First-principles data

| Crystal | Case | Theory | Remark | Result |
|---|---|---|---|---|
| interface between Si₀.₉Mg₀.₁O₁.₉ and 4H-SiC | - | r²SCAN with hybrid band edges | a learned potential made the glass | hole tunneling barrier 2.784 eV |
| crystalline WZrC₂/HfO₂, interfacial oxygen 4.5 nm⁻² | - | r²SCAN | a learned potential made the glass; this method failed its lab check | WF_eff 3.817 eV |
| P-6m2 LiPd(0001) on P63/mcm Ti5Si3(0001) | - | r²SCAN+rVV10 | - | work of separation per unit area 4.06 J m-2; shortest interatomic distance across the interface 2.42 Å; Φ(LiPd) − Φ(Ti₅Si₃) 2.38 eV |
| tetragonal InBi(001) on top of rhombohedral NaTlO₂(101̄4) | - | r²SCAN+rVV10 | - | shortest interatomic distance across the interface 2.77 Å; interface dipole potential 0.14 eV |
| orthorhombic BaZnF₄(010) on top of cubic MgAl₂O₄(110) | - | r²SCAN+rVV10 | - | work of separation per unit area 0.98 J m-2; shortest interatomic distance across the interface 1.82 Å; interface dipole potential -0.83 eV |
| R-3m TlSbTe2(10-14) on F-43m GaSb(110) | - | r²SCAN+rVV10 | - | work of separation per unit area 0.64 J m-2; shortest interatomic distance across the interface 2.70 Å; interface dipole potential -0.30 eV |
| monoclinic B₄C(010)/chalcopyrite AgInTe₂(110) | - | r²SCAN+rVV10 with HSE06 band edges | - | band offset VBM(B₄C) − VBM(AgInTe₂) -1.19 eV; band offset CBM(B₄C) − CBM(AgInTe₂) 1.80 eV |
| In₀.₈₁₂₅Ga₀.₁₈₇₅As₀.₁₈₇₅P₀.₈₁₂₅/InP heterojunction grown on InP(001) | - | HSE06+SOC | - | band offset CBM(InP) − CBM(In₀.₈₁₂₅Ga₀.₁₈₇₅As₀.₁₈₇₅P₀.₈₁₂₅) 0.063 eV; band offset VBM(In₀.₈₁₂₅Ga₀.₁₈₇₅As₀.₁₈₇₅P₀.₈₁₂₅) − VBM(InP) 0.127 eV; calculated Eg(In₀.₈₁₂₅Ga₀.₁₈₇₅As₀.₁₈₇₅P₀.₈₁₂₅) 1.194 eV; calculated Eg(InP) 1.384 eV |
| cubic HfN(100) on top of orthorhombic Ba₅Sb₄(001) | - | r²SCAN+rVV10 | this method failed a lab check: work of separation | work of separation per unit area 0.89 J m-2 |
| Ti₃Hf/Al₂O₃ | - | r²SCAN with HSE06 band edges | a learned potential made the glass; doubtful | p-type barrier height 4.683 eV |
| Al_(Ge,Si) at the NiSi₀.₅Ge₀.₅(101̄)/Si₀.₅Ge₀.₅(111) interface | 1.88×10¹⁴ cm⁻² | r²SCAN | a nearly equal site gives another shift; an idealized interface; this method failed its lab check | E_seg (relative to bulk Si₀.₅Ge₀.₅) -1.25 eV; E_seg (relative to bulk NiSi₀.₅Ge₀.₅) -0.09 eV; impurity energy difference (NiSi₀.₅Ge₀.₅ bulk minus Si₀.₅Ge₀.₅ bulk) -1.16 eV; ΔΦBn (doped − undoped) 0.03 eV |
| bilayer PdTe | - | r²SCAN+rVV10 | - | normal interface stiffness (Knn) 157.3 GPa/nm; interlayer sliding stiffness 46.3 GPa/nm; van der Waals gap (nucleus to nucleus) 2.611 Å |